La3Mn2C3 (space group I4/mmm, tetragonal) by r2SCAN => largest atomic magnetic moment 2.68 Bohr magnetons, spontaneous magnetization 0.00 T, absolute spin polarisation at the Fermi level 0.00 %, energy gain of the FM state over the most stable alternative spin configuration -13 meV per magnetic atom
CaCr2Bi2 (space group I4/mmm, tetragonal) by r2SCAN => largest atomic magnetic moment 3.74 Bohr magnetons, spontaneous magnetization 0.00 T, absolute spin polarisation at the Fermi level 0.00 %, energy gain of the FM state over the most stable alternative spin configuration -97 meV per magnetic atom
Pb2Cu9O8 (space group P-1) by r2SCAN+U+rVV10 (remark: the magnetic order is undecided) => largest atomic magnetic moment 0.61 Bohr magnetons, spontaneous magnetization 0.04 T, absolute spin polarisation at the Fermi level 100 %, energy gain of the FM state over the most stable alternative spin configuration -9.3 meV per magnetic atom
IrTaNbO7 (space group R3m, rhombohedral) by r2SCAN+rVV10 (remark: the magnetic order is undecided) => largest atomic magnetic moment 0.42 Bohr magnetons, spontaneous magnetization 0.08 T, absolute spin polarisation at the Fermi level 100 %, energy gain of the FM state over the most stable alternative spin configuration 2 meV per magnetic atom